Relaxed structures from a DFT study of these cases:
- an O vacancy with added 2 H near the interface of monoclinic HfO2(001) on amorphous SiO2
- an O vacancy near the interface of monoclinic HfO2(001) on amorphous SiO2

They can include metastable forms and reference structures, such as a clean host or a free molecule. Learned potentials proposed many of the starting structures, and made any amorphous part.

A periodic cell (H2Hf50O177Si39, charge +2), relaxed in r2SCAN:
268
Lattice="11.4649 0 0 0.1224 11.5557 0 0 0 26.6217" pbc="T T T"
O 0.513 4.068 0.047
O 10.474 1.828 0.101
O 2.877 8.624 0.081
O 7.933 8.851 0.128
O 3.434 11.308 0.094
O 1.161 6.717 0.201
O 6.125 4.149 0.293
O 2.771 2.283 0.506
O 9.637 5.292 0.544
O 0.587 9.295 0.492
O 7.449 0.253 0.621
Hf 5.675 11.407 0.666
O 5.461 7.004 0.76
Hf 3.55 6.77 0.94
Hf 9.995 9.011 0.969
Hf 0.769 2.225 1.208
Hf 7.736 4.493 1.224
Hf 9.117 0.786 1.396
Hf 4.704 3.18 1.361
Hf 2.394 10.085 1.537
Hf 0.123 5.576 1.572
Hf 6.819 7.995 1.678
O 1.178 0.302 1.779
O 8.292 2.689 1.81
O 3.597 4.889 1.756
O 5.839 9.732 1.894
O 10.631 7.355 2.015
O 5.462 1.448 2.358
O 10.121 10.688 2.409
O 0.903 3.767 2.537
O 7.739 6.164 2.462
O 3.279 8.351 2.571
O 10.805 1.743 2.738
O 8.608 8.667 2.744
O 6.283 4.027 2.815
O 1.661 6.269 2.829
O 3.833 10.959 2.795
O 3.528 2.842 3.234
O 10.319 5.11 3.238
O 8.129 0.553 3.292
O 1.224 9.721 3.269
O 5.88 7.581 3.503
Hf 0.321 11.546 3.644
Hf 7.127 2.291 3.666
Hf 2.614 4.612 3.681
Hf 9.492 6.962 3.707
Hf 4.824 9.346 3.742
Hf 3.961 1.047 4.02
Hf 10.851 3.346 4.136
Hf 1.759 7.927 4.119
Hf 8.661 10.302 4.099
Hf 6.312 5.687 4.154
O 1.924 0.773 4.419
O 8.843 3.027 4.511
O 4.312 5.398 4.475
O 6.649 10.023 4.473
O 11.218 7.542 4.595
O 5.853 1.305 5.04
O 1.295 3.624 5.096
O 8.206 5.922 5.115
O 10.541 10.536 5.073
O 3.634 8.236 5.169
O 11.127 1.454 5.339
O 6.581 3.771 5.378
O 2.052 6.072 5.421
O 8.946 8.382 5.41
O 4.362 10.706 5.371
O 3.584 2.025 5.921
O 1.356 8.976 5.933
O 10.487 4.388 5.957
O 8.272 11.302 5.953
O 5.952 6.592 6.065
Hf 1.578 1.724 6.266
Hf 8.471 4.048 6.319
Hf 6.274 10.958 6.291
Hf 3.924 6.357 6.359
Hf 10.85 8.623 6.351
Hf 9.898 0.408 6.718
Hf 5.31 2.735 6.698
Hf 3.101 9.639 6.745
Hf 0.762 5.064 6.755
Hf 7.689 7.352 6.781
O 4.333 4.511 7.118
O 6.721 9.138 7.138
O 2.128 11.429 7.068
O 8.978 2.232 7.163
O 11.329 6.873 7.283
O 6.206 1.041 7.677
O 1.631 3.362 7.699
O 10.874 10.27 7.698
O 8.572 5.664 7.756
O 4.002 7.95 7.79
O 0.091 1.284 7.931
O 7.011 3.625 7.968
O 2.429 5.922 8.047
O 4.771 10.51 7.97
O 9.347 8.195 8.112
O 1.981 9.27 8.54
O 8.834 0.07 8.595
O 4.282 2.422 8.573
O 11.126 4.713 8.61
O 6.672 7.056 8.697
Hf 7.883 1.864 8.897
Hf 3.314 4.204 8.934
Hf 1.067 11.085 8.865
Hf 5.676 8.818 8.957
Hf 10.234 6.511 9.07
Hf 4.697 0.578 9.289
Hf 0.11 2.893 9.308
Hf 7.116 5.205 9.366
Hf 2.51 7.529 9.44
Hf 9.376 9.824 9.423
O 2.688 0.234 9.689
O 5.101 4.938 9.779
O 7.386 9.555 9.807
O 9.608 2.387 9.923
O 0.521 7.06 10.044
O 6.583 0.824 10.286
O 1.984 3.137 10.262
O 8.97 5.36 10.346
O 11.265 10.099 10.323
O 4.418 7.753 10.409
O 0.408 1.014 10.466
O 7.298 3.311 10.511
O 2.838 5.57 10.631
O 5.099 10.207 10.595
O 9.703 7.933 10.87
O 4.293 1.54 11.108
O 2.128 8.772 11.149
O 11.224 3.85 11.228
O 9.004 10.859 11.312
Hf 2.28 1.322 11.43
Hf 9.17 3.677 11.546
O 6.759 6.144 11.501
Hf 4.771 5.9 11.561
Hf 7.018 10.469 11.669
Hf 10.634 0.134 11.806
Hf 6.102 2.206 11.799
Hf 0.162 8.201 11.752
Hf 1.495 4.596 11.973
Hf 3.863 9.341 11.968
O 5.062 3.934 12.395
Hf 8.383 7.064 12.444
O 2.713 11.013 12.358
O 7.406 8.772 12.488
O 1.536 6.811 12.636
O 2.55 2.956 12.765
O 7.147 0.664 12.919
O 9.64 1.587 12.901
O 11.52 10.089 12.91
O 0.813 0.813 12.999
O 7.641 3.066 13.019
O 9.352 5.021 13.023
O 4.097 7.541 12.984
O 5.243 10.626 13.15
O 3.329 5.225 13.293
O 10.54 7.122 13.276
Si 3.947 3.395 13.506
Si 1.45 10.853 13.477
O 4.811 1.812 13.557
O 0.46 4.759 13.627
Si 2.81 6.736 13.632
Si 8.21 1.69 13.665
Si 10.585 5.567 13.951
O 2.148 9.393 14.021
Si 4.883 0.285 14.212
O 8.062 6.878 14.409
O 3.416 0.059 14.881
O 3.846 3.539 15.081
O 2.516 7.167 15.169
O 8.113 1.612 15.277
O 1.2 11.379 15.331
O 5.877 0.343 15.473
O 10.36 5.197 15.517
Si 1.913 8.643 15.473
H 0.355 11.314 15.82
Si 8.229 7.438 15.898
O 0.365 8.644 15.871
O 9.211 8.764 15.854
Si 6.784 1.447 16.247
Si 2.687 11.178 16.161
O 6.028 2.878 16.39
Si 4.618 3.686 16.479
O 6.792 7.814 16.489
O 2.725 9.601 16.514
O 4.761 5.27 16.735
Si 10.515 8.982 16.781
O 8.873 6.453 17.047
Si 10.215 5.545 17.098
O 10.658 10.527 17.328
O 2.789 0.522 17.418
O 0.124 6.332 17.477
O 3.617 3.06 17.567
O 7.096 0.871 17.712
O 4.559 7.793 17.67
Si 6.084 8.363 17.82
O 6.364 9.95 17.82
Si 4.192 6.225 17.925
H 10.386 8.213 17.996
O 2.611 6.05 18.113
O 10.09 4.422 18.292
Si 3.032 1.818 18.381
Si 1.157 6.343 18.73
Si 7.117 11.106 18.673
Si 10.275 10.807 18.929
O 1.582 2.163 18.953
O 8.66 10.78 19.077
O 4.975 5.724 19.241
O 6.62 7.787 19.245
O 10.886 0.629 19.278
O 4.114 1.421 19.469
O 1.179 7.78 19.456
Si 10.737 4.371 19.825
O 0.658 5.215 19.767
O 10.887 9.671 19.902
Si 0.475 1.618 20.005
O 6.174 11.285 19.972
Si 6.115 6.495 20.086
O 7.36 5.522 20.344
O 11.055 2.897 20.388
O 2.001 10.065 20.444
Si 0.786 8.978 20.45
Si 4.943 0.7 20.647
O 9.772 4.994 20.954
O 1.266 0.919 21.241
O 5.855 1.787 21.39
O 5.42 6.861 21.509
Si 8.3 5.075 21.581
Si 2.324 11.175 21.601
O 3.92 11.531 21.568
O 5.196 4.222 21.957
O 0.566 8.492 21.984
O 7.732 3.638 22.142
Si 6.23 3.03 22.329
Si 4.999 5.713 22.573
O 8.263 6.223 22.742
O 1.814 10.535 23.021
O 3.504 5.829 23.108
Si 0.783 9.296 23.382
O 6.013 2.444 23.835
O 5.962 5.807 23.872
O 10.826 9.809 23.935
Si 7.345 6.591 24.04
O 10.117 0.679 24.321
O 7.057 8.149 24.301
O 11.215 2.968 24.408
O 1.675 4.676 24.358
O 8.303 10.359 24.484
O 3.505 1.397 24.573
Si 3.19 5.154 24.555
O 1.336 8.342 24.568
O 10.666 5.48 24.757
Si 9.827 10.734 24.789
Si 4.784 2.403 24.864
O 4.109 3.86 24.91
Si 0.3 4.344 25.058
Si 11.072 1.596 25.198
Si 7.271 9.409 25.302
O 8.099 6.006 25.363
O 1.107 1.056 25.677
O 3.444 6.186 25.717
O 5.945 10.213 25.71
Si 9.658 6.2 25.787
Si 2.744 1.073 25.969
O 10.115 7.711 26.008
Si 1.379 8.193 26.173
O 5.205 1.814 26.342
O 9.98 10.748 26.414

A periodic cell (H2Hf50O177Si39, charge +2), relaxed in r2SCAN:
268
Lattice="11.4649 0 0 0.1224 11.5557 0 0 0 26.6217" pbc="T T T"
O 10.495 1.845 0.115
O 0.54 4.079 0.057
O 2.904 8.63 0.107
O 7.955 8.835 0.115
O 3.458 11.32 0.093
O 1.187 6.725 0.225
O 6.173 4.153 0.299
O 2.803 2.299 0.505
O 9.655 5.311 0.525
O 0.611 9.309 0.519
O 7.475 0.259 0.62
Hf 5.705 11.408 0.656
O 5.478 7.007 0.773
Hf 3.567 6.774 0.973
Hf 10.017 9.02 0.981
Hf 0.795 2.236 1.218
Hf 7.775 4.496 1.244
Hf 9.142 0.791 1.406
Hf 4.74 3.184 1.358
Hf 0.143 5.582 1.584
Hf 2.426 10.099 1.553
Hf 6.839 8.001 1.68
O 1.209 0.317 1.784
O 8.324 2.693 1.823
O 3.634 4.889 1.768
O 5.864 9.741 1.893
O 10.65 7.36 2.018
O 5.489 1.455 2.349
O 10.147 10.696 2.418
O 0.927 3.777 2.546
O 7.766 6.174 2.47
O 3.308 8.36 2.587
O 10.831 1.753 2.742
O 8.63 8.679 2.741
O 6.312 4.033 2.825
O 1.697 6.276 2.827
O 3.863 10.968 2.802
O 3.556 2.847 3.232
O 10.334 5.117 3.237
O 8.152 0.56 3.296
O 1.255 9.735 3.277
O 5.909 7.591 3.509
Hf 0.225 0.002 3.649
Hf 7.155 2.3 3.677
Hf 2.645 4.617 3.687
Hf 9.512 6.975 3.714
Hf 4.855 9.357 3.752
Hf 3.989 1.058 4.025
Hf 10.873 3.356 4.144
Hf 1.788 7.938 4.126
Hf 8.685 10.311 4.105
Hf 6.338 5.696 4.165
O 1.951 0.787 4.421
O 8.867 3.037 4.521
O 4.339 5.407 4.481
O 6.676 10.034 4.48
O 11.243 7.556 4.59
O 5.879 1.317 5.045
O 1.321 3.638 5.1
O 8.234 5.934 5.126
O 10.565 10.551 5.072
O 3.665 8.248 5.175
O 11.153 1.468 5.332
O 6.608 3.783 5.389
O 2.078 6.086 5.421
O 8.968 8.395 5.405
O 4.393 10.721 5.376
O 3.611 2.046 5.919
O 1.383 8.992 5.928
O 10.513 4.399 5.964
O 8.298 11.315 5.956
O 5.978 6.601 6.072
Hf 1.604 1.745 6.265
Hf 8.494 4.065 6.332
Hf 10.874 8.643 6.345
Hf 6.301 10.968 6.304
Hf 3.95 6.368 6.365
Hf 9.923 0.43 6.716
Hf 5.335 2.745 6.709
Hf 3.13 9.654 6.745
Hf 0.788 5.085 6.76
Hf 7.713 7.367 6.792
O 4.361 4.522 7.122
O 6.745 9.148 7.144
O 2.165 11.452 7.063
O 9.002 2.252 7.166
O 11.347 6.888 7.269
O 6.236 1.054 7.686
O 1.657 3.382 7.705
O 10.899 10.293 7.682
O 8.6 5.675 7.778
O 4.032 7.965 7.79
O 0.12 1.313 7.908
O 7.035 3.641 7.984
O 2.46 5.939 8.041
O 4.8 10.522 7.98
O 9.372 8.218 8.094
O 2.008 9.287 8.52
O 8.866 0.098 8.595
O 4.298 2.425 8.575
O 11.154 4.742 8.622
O 6.699 7.069 8.705
Hf 1.098 11.106 8.847
Hf 7.911 1.886 8.907
Hf 3.339 4.215 8.937
Hf 5.692 8.83 8.977
Hf 10.262 6.541 9.065
Hf 4.728 0.586 9.308
Hf 0.141 2.915 9.309
Hf 7.138 5.222 9.389
Hf 2.545 7.554 9.431
Hf 9.397 9.846 9.412
O 2.723 0.224 9.705
O 5.125 4.938 9.781
O 7.407 9.568 9.809
O 9.64 2.429 9.924
O 0.551 7.12 10.002
O 6.62 0.835 10.293
O 2.01 3.157 10.275
O 11.288 10.122 10.287
O 0.436 1.032 10.407
O 8.993 5.423 10.407
O 4.439 7.752 10.407
O 7.343 3.327 10.529
O 2.852 5.572 10.622
O 5.124 10.213 10.617
O 9.729 7.967 10.826
O 4.333 1.562 11.121
O 2.163 8.835 11.113
O 11.257 3.872 11.253
O 9.032 10.873 11.301
Hf 2.3 1.335 11.422
O 6.764 6.161 11.487
Hf 9.213 3.687 11.581
Hf 4.769 5.906 11.564
Hf 0.211 8.269 11.712
Hf 7.056 10.476 11.677
Hf 10.667 0.176 11.768
Hf 6.145 2.213 11.81
Hf 1.535 4.601 12.002
Hf 3.861 9.38 12.015
Hf 8.431 7.058 12.341
O 5.09 3.932 12.404
O 2.802 11.1 12.447
O 7.493 8.771 12.484
O 1.548 6.821 12.566
O 2.589 2.95 12.792
O 0.107 10.124 12.834
O 7.218 0.692 12.921
O 0.813 0.857 12.889
O 9.669 1.668 12.857
O 7.662 3.109 13.045
O 4.119 7.549 12.975
O 9.395 5.054 13.064
O 10.55 7.197 13.226
O 5.338 10.617 13.154
O 3.335 5.249 13.259
Si 4.007 3.344 13.512
Si 1.467 10.905 13.498
O 4.877 1.794 13.592
Si 2.807 6.756 13.594
Si 8.261 1.737 13.674
O 0.486 4.819 13.68
Si 10.631 5.677 13.929
O 2.205 9.313 13.866
Si 4.997 0.253 14.247
O 8.052 6.865 14.374
O 3.64 0.01 15.044
H 10.194 10.603 14.984
O 3.932 3.598 15.071
O 2.459 7.135 15.129
O 1.288 11.302 15.107
O 8.197 1.699 15.296
Si 1.872 8.643 15.342
O 6.098 0.284 15.42
O 10.388 5.533 15.551
O 0.288 8.637 15.624
Si 8.123 7.462 15.817
Si 10.481 9.591 15.996
O 9.178 8.628 16.064
Si 2.603 11.131 16.055
Si 6.881 1.413 16.264
O 2.655 9.542 16.436
O 6.019 2.783 16.474
Si 4.61 3.602 16.52
O 6.704 7.76 16.461
O 4.781 5.171 16.879
Si 10.273 5.626 17.139
O 8.694 6.323 17.111
O 2.551 0.439 17.372
O 10.68 10.286 17.431
O 3.522 2.944 17.501
O 7.205 0.783 17.713
O 11.389 6.622 17.727
O 4.474 7.743 17.657
Si 5.981 8.334 17.789
O 6.308 9.903 17.837
Si 4.083 6.179 17.945
H 8.177 6.355 17.937
O 2.485 6.002 18.001
O 10.13 4.408 18.201
Si 2.924 1.693 18.31
Si 7.134 11.035 18.685
Si 1.135 6.354 18.81
O 1.525 2.085 18.985
Si 10.267 10.577 18.97
O 6.602 7.658 19.143
O 8.642 10.599 19.107
O 4.067 1.253 19.33
O 10.873 0.398 19.392
O 4.763 5.771 19.353
O 0.653 5.116 19.731
O 1.374 7.672 19.673
Si 10.726 4.287 19.771
O 10.854 9.393 19.905
Si 0.414 1.502 20.011
O 6.194 11.267 19.981
Si 6.025 6.458 20.088
O 7.286 5.466 20.242
O 10.942 2.788 20.291
Si 0.804 8.905 20.532
O 1.927 10.081 20.483
Si 4.898 0.669 20.576
O 9.71 4.953 20.826
O 1.225 0.925 21.3
O 5.74 1.847 21.27
Si 8.248 5.032 21.491
O 5.466 6.89 21.543
O 3.894 11.529 21.543
Si 2.297 11.185 21.631
O 5.189 4.268 21.963
O 7.695 3.597 22.051
O 0.584 8.47 22.073
Si 6.179 3.02 22.266
Si 5.014 5.746 22.611
O 8.23 6.195 22.633
O 3.523 5.876 23.145
O 1.838 10.541 23.064
Si 0.81 9.307 23.442
O 5.994 2.394 23.758
O 5.993 5.831 23.892
Si 7.392 6.602 23.984
O 10.854 9.827 23.982
O 7.122 8.164 24.25
O 10.132 0.698 24.336
O 11.214 2.99 24.42
O 1.728 4.623 24.365
O 8.326 10.381 24.495
O 3.508 1.411 24.569
Si 3.224 5.152 24.577
O 1.37 8.349 24.611
Si 4.805 2.394 24.841
O 10.751 5.522 24.757
Si 9.845 10.757 24.815
O 4.179 3.872 24.887
Si 0.341 4.351 25.067
Si 11.087 1.617 25.212
O 8.181 6.018 25.273
Si 7.3 9.404 25.291
O 1.124 1.079 25.686
O 5.969 10.198 25.705
O 3.457 6.167 25.754
Si 9.71 6.223 25.77
Si 2.763 1.087 25.974
O 10.158 7.734 26.01
Si 1.403 8.203 26.211
O 5.243 1.817 26.317
O 9.997 10.768 26.437

A periodic cell (H2Hf50O177Si39, charge +2), relaxed in r2SCAN:
268
Lattice="11.4649 0 0 0.1224 11.5557 0 0 0 26.6217" pbc="T T T"
O 0.519 4.065 0.047
O 10.486 1.823 0.1
O 2.888 8.618 0.102
O 7.94 8.827 0.102
O 3.449 11.309 0.08
O 1.16 6.71 0.203
O 6.165 4.144 0.285
O 2.787 2.288 0.492
O 9.641 5.304 0.51
O 0.596 9.301 0.517
O 7.466 0.243 0.604
Hf 5.692 11.401 0.663
O 5.466 6.997 0.761
Hf 3.558 6.764 0.976
Hf 10.001 9.007 0.976
Hf 0.784 2.224 1.212
Hf 7.766 4.485 1.234
Hf 9.127 0.783 1.401
Hf 4.735 3.176 1.354
Hf 2.419 10.092 1.55
Hf 0.13 5.568 1.576
Hf 6.829 7.987 1.673
O 1.201 0.306 1.771
O 8.316 2.682 1.81
O 3.628 4.876 1.756
O 5.86 9.729 1.883
O 10.636 7.346 2.001
O 5.483 1.441 2.337
O 10.137 10.684 2.398
O 0.92 3.765 2.534
O 7.756 6.161 2.458
O 3.302 8.351 2.577
O 10.82 1.74 2.729
O 8.621 8.666 2.728
O 6.303 4.018 2.811
O 1.693 6.266 2.805
O 3.862 10.959 2.784
O 3.552 2.837 3.221
O 10.325 5.105 3.223
O 8.143 0.549 3.284
O 1.25 9.726 3.267
O 5.899 7.578 3.497
Hf 0.34 11.548 3.642
Hf 7.148 2.291 3.673
Hf 2.636 4.606 3.679
Hf 9.503 6.963 3.707
Hf 4.849 9.345 3.745
Hf 3.982 1.047 4.018
Hf 10.867 3.343 4.138
Hf 1.782 7.925 4.119
Hf 8.677 10.299 4.097
Hf 6.331 5.682 4.157
O 1.945 0.774 4.405
O 8.862 3.024 4.507
O 4.332 5.395 4.466
O 6.67 10.019 4.467
O 11.238 7.544 4.572
O 5.874 1.305 5.031
O 1.316 3.626 5.086
O 8.228 5.921 5.111
O 10.559 10.539 5.056
O 3.66 8.236 5.164
O 11.148 1.456 5.317
O 6.604 3.771 5.374
O 2.072 6.074 5.401
O 8.964 8.383 5.39
O 4.387 10.71 5.361
O 3.606 2.032 5.906
O 10.508 4.386 5.949
O 1.378 8.977 5.915
O 8.291 11.301 5.941
O 5.972 6.588 6.058
Hf 1.598 1.731 6.257
Hf 8.489 4.051 6.324
Hf 10.869 8.627 6.337
Hf 6.295 10.953 6.296
Hf 3.943 6.356 6.356
Hf 9.918 0.414 6.707
Hf 5.332 2.731 6.7
Hf 3.125 9.64 6.738
Hf 0.783 5.072 6.751
Hf 7.708 7.354 6.782
O 2.162 11.438 7.048
O 4.36 4.509 7.106
O 6.74 9.134 7.129
O 8.999 2.237 7.151
O 11.343 6.874 7.254
O 6.231 1.038 7.67
O 1.654 3.367 7.686
O 10.897 10.276 7.667
O 8.594 5.662 7.756
O 4.029 7.95 7.778
O 0.115 1.294 7.892
O 7.033 3.624 7.968
O 2.456 5.926 8.02
O 4.796 10.507 7.963
O 9.367 8.202 8.081
O 2.003 9.272 8.505
O 8.862 0.078 8.578
O 4.297 2.412 8.56
O 11.154 4.729 8.603
O 6.698 7.056 8.692
Hf 1.094 11.09 8.837
Hf 7.911 1.869 8.896
Hf 3.34 4.205 8.923
Hf 5.69 8.816 8.967
Hf 10.257 6.527 9.062
Hf 4.724 0.571 9.296
Hf 0.137 2.9 9.293
Hf 7.14 5.208 9.377
Hf 2.541 7.54 9.425
Hf 9.392 9.825 9.407
O 2.721 0.205 9.69
O 5.128 4.925 9.768
O 7.402 9.559 9.791
O 9.638 2.399 9.91
O 0.549 7.104 9.989
O 6.617 0.821 10.277
O 2.013 3.141 10.25
O 11.284 10.114 10.275
O 0.438 1.019 10.39
O 8.999 5.385 10.365
O 4.44 7.74 10.397
O 7.34 3.309 10.511
O 2.857 5.565 10.593
O 5.116 10.203 10.6
O 9.73 7.952 10.816
O 4.33 1.545 11.105
O 2.159 8.829 11.097
O 11.256 3.851 11.219
O 9.027 10.863 11.286
Hf 2.298 1.319 11.408
O 6.772 6.14 11.484
Hf 9.213 3.679 11.562
Hf 4.778 5.897 11.552
Hf 0.197 8.25 11.706
Hf 7.049 10.47 11.663
Hf 10.659 0.169 11.75
Hf 6.144 2.199 11.794
Hf 1.537 4.588 11.965
Hf 3.857 9.368 12.001
O 5.088 3.914 12.381
Hf 8.414 7.054 12.401
O 2.798 11.089 12.445
O 1.55 6.808 12.534
O 7.473 8.771 12.464
O 9.667 1.658 12.845
O 2.587 2.935 12.767
O 11.552 10.118 12.83
O 7.217 0.684 12.911
O 0.806 0.845 12.872
O 7.655 3.101 13.027
O 9.4 5.031 13.043
O 4.11 7.541 12.964
O 5.337 10.608 13.134
O 3.338 5.238 13.23
O 10.556 7.167 13.217
Si 4.002 3.33 13.486
Si 1.456 10.897 13.487
O 4.864 1.775 13.579
O 0.496 4.794 13.621
Si 2.798 6.74 13.571
Si 8.259 1.734 13.659
Si 10.639 5.637 13.926
O 2.18 9.301 13.855
Si 5.001 0.236 14.233
O 8.053 6.881 14.375
O 3.932 3.592 15.042
O 2.425 7.113 15.103
H 10.279 10.739 15.115
O 1.306 11.313 15.095
O 3.79 11.514 15.059
O 8.198 1.706 15.284
Si 1.836 8.618 15.319
O 6.109 0.283 15.401
O 10.464 5.423 15.525
O 0.247 8.63 15.594
Si 8.137 7.426 15.871
O 9.079 8.754 15.938
Si 10.446 9.578 15.98
Si 2.608 11.096 16.045
Si 6.879 1.419 16.239
O 6.674 7.8 16.418
O 2.608 9.509 16.43
O 6.001 2.771 16.469
Si 4.595 3.597 16.494
O 4.743 5.159 16.864
O 8.719 6.426 17.036
Si 10.145 5.68 17.086
O 2.565 0.387 17.381
O 3.49 2.921 17.451
O 10.697 10.126 17.512
O 4.452 7.739 17.625
O 7.212 0.78 17.694
O 11.348 6.623 17.672
Si 5.97 8.323 17.756
O 6.257 9.916 17.807
Si 4.066 6.183 17.923
O 2.464 6.013 17.994
O 10.077 4.435 18.162
Si 2.902 1.683 18.272
Si 7.057 11.041 18.647
Si 1.073 6.33 18.728
O 1.483 2.064 18.924
Si 10.173 10.643 18.915
O 8.583 10.597 19.127
O 6.515 7.751 19.188
O 4.022 1.303 19.343
O 4.742 5.782 19.335
O 10.857 0.367 19.398
O 1.273 7.691 19.596
Si 10.655 4.315 19.703
O 0.6 5.133 19.705
Si 0.382 1.54 19.973
O 6.144 11.288 19.957
Si 5.992 6.494 20.072
O 10.719 9.41 20.058
O 10.883 2.799 20.215
O 7.234 5.495 20.269
O 1.842 10.115 20.447
Si 4.861 0.695 20.567
Si 0.869 8.855 20.569
H 10.004 9.015 20.583
O 9.678 4.957 20.816
O 1.179 0.953 21.27
O 5.713 1.84 21.288
Si 8.215 5.049 21.478
O 5.408 6.9 21.534
O 3.844 11.529 21.514
Si 2.25 11.224 21.612
O 5.143 4.26 21.961
O 7.665 3.614 22.051
O 0.572 8.435 22.079
Si 6.153 3.032 22.27
Si 4.984 5.747 22.596
O 8.229 6.215 22.627
O 1.787 10.542 23.022
O 3.499 5.879 23.15
Si 0.782 9.312 23.455
O 5.983 2.402 23.761
O 5.981 5.819 23.867
O 10.796 9.809 23.915
Si 7.373 6.599 23.976
O 7.098 8.162 24.239
O 10.131 0.679 24.315
O 11.205 2.973 24.408
O 1.709 4.62 24.358
O 8.298 10.376 24.475
O 3.499 1.403 24.559
Si 3.205 5.147 24.578
O 1.353 8.369 24.613
O 10.728 5.507 24.742
Si 4.792 2.392 24.841
Si 9.816 10.747 24.799
O 4.157 3.867 24.888
Si 0.321 4.339 25.059
Si 11.08 1.599 25.201
O 8.162 6.016 25.265
Si 7.276 9.399 25.287
O 1.117 1.054 25.661
O 5.948 10.195 25.699
O 3.436 6.164 25.753
Si 9.694 6.217 25.758
Si 2.753 1.076 25.965
O 10.145 7.73 25.987
Si 1.387 8.193 26.219
O 5.227 1.81 26.312
O 9.991 10.744 26.41
